Simulation summary

formula; symmetry; theory; remark; E_f [eV atom⁻¹]
LaIrSbO; P4/nmm; r²SCAN+D3(BJ)-ATM; -; -1.94
ZrAuGa; Pnma; N12; doubtful: it includes the strain energy of another functional's geometry; -0.67
W₄Se₃Te₅; Cm; optPBE-vdW; doubtful: it includes the strain energy of another functional's geometry; -0.19
Ba₂CdP₂; Ibam; PBEsol+D3(BJ); doubtful: it includes the strain energy of another functional's geometry; -0.92
HfZrCN; I4̄m2; DFT-LDA; doubtful: it includes the strain energy of another functional's geometry; -1.76
Sr₄IrS₆; R3̄c; LAK; -; -1.80
ZrB₁₂ (zirconium dodecaboride); Fm3̄m; DFT-LDA; doubtful: it includes the strain energy of another functional's geometry; -0.23
Mg4MnPd5; P4/mmm; GGA-PBEsol; not the ground state; -0.58
Ta₃Ru₄Al; P4/mmm; GGA-PBEsol; -; -0.47
Ga₂Al₃As₄Sb; Imm2; r²SCAN; -; -0.48
W₅RuIr₄; P4/mmm; r²SCAN+D3(BJ)-ATM+SOC; doubtful: it includes the strain energy of another functional's geometry; -0.20
Pd3Sb2; Ibam; GGA-PBEsol; -; -0.45
ZrNi₂Ge₃; I4/mmm; r²SCAN; -; -0.49
CdHgSe2; Cm; vdW-DF-cx; doubtful: it includes the strain energy of another functional's geometry; -0.32
CuAlGe; F-43m; r²SCAN+D3(BJ)-ATM+SOC; -; -0.07
YTaN₂O; Pnma; SevenNet-l3i5 (machine-learned potential); -; -1.95